Computed values

We ran DD-RSH-CAM on a Sn_Sb center in BiSbTe3 (space group P2/m, monoclinic) (alloy with ordered site occupancies) and found that its nearest-neighbor Sn-Te distance (charge state -1) is 3.06 Å and its displacement of Sn from the lattice site in charge state -1 is 0.04 Å.